Calculated properties

compound	symmetry	case	theory	remark	result	experiment
NbCoO₂F₂	C2/c	-	PBE+U	-	volume 13.1 A^3/atom	-
CoBr2	P-3m1	-	r2SCAN+rVV10	-	maximum site-projected spin moment 2.586 μ_B	ordered moment = 2.86 μB (for Co, 4.2 K)
In₂CuAg	Pmm2	4 GPa	r2SCAN	-	longest In–X distance (X = first-shell neighbor) 3.234 Å; volume change -5.440 %	-
gamma-trigermanium tetranitride	Fd-3m	-	PBEsol	-	theoretical minimum vertical band gap 2.138 eV	-
PtRuGeSi	P2₁	-	PET-OMat-S (machine-learned potential)	-	G_VRH 41.53 GPa; VRH-averaged elastic modulus E 109.9 GPa; Poisson's ratio (Voigt–Reuss–Hill average) 0.324; polycrystalline P-wave velocity 3.852 km/s; isotropic aggregate V_S 1.968 km/s; Debye temperature Θ_D from the average sound velocity 264.0 K	-
BiAuHg₂	F-43m	1.5 GPa	r2SCAN	-	D(E) averaged from about 0.2 eV below to about 0.2 eV above E_F 0.502 states/eV per atom; avg. Fermi velocity v_F 8.299 10⁵ m/s	-
tetragonal bismuth(III) oxybromide	P4/nmm	uniaxial strain ε = +0.75% along [100]	optB88-vdW	-	theoretical VBM–CBM gap 2.11 eV	unstrained BiOBr (P4/nmm): band gap = 2.7 eV
CaPbHf2O6	P4mm	-	PBEsol	-	theoretical minimum vertical band gap 3.504 eV	-
ordered ZnTe₀.₇₅S₀.₂₅	P-43m	ε_biax = -0.8% in the (001) plane	PBEsol	without LO-TO splitting	highest phonon wavenumber at q = 0 (without LO–TO splitting) 264 cm^-1	-
GST225	Cm	ε_biax = -3% in the (001) plane, all other strains zero	MACE-MPA-0 (machine-learned potential)	-	elastic strain energy 15.05 meV per atom; average of the two in-plane principal stresses (tension taken as positive) -2.667 GPa	-
double perovskite ReSr₂LiO₆	Fm-3m	under uniaxial strain of +3% in the [111] direction, other dimensions fixed	PBE0	-	theoretical VBM–CBM gap 3.81 eV	-
MgGe₂HfO₅	P3m1	-	LDA	-	theoretical minimum vertical band gap 1.093 eV	-
ZnRu₂Sr₆O₁₂	C2/m	-	PBE	-	volume 14.1 A^3/atom	-
TaZrC₂	R-3m	-	LDA (VWN)	-	theoretical VBM–CBM gap 0.00 eV	-
PtSn3P2	P1	-	r2SCAN	-	E_form -0.27 eV atom⁻¹	-
GaSr₆As₅	P6₃/mcm	-	PBEsol	-	theoretical VBM–CBM gap 0.53 eV	-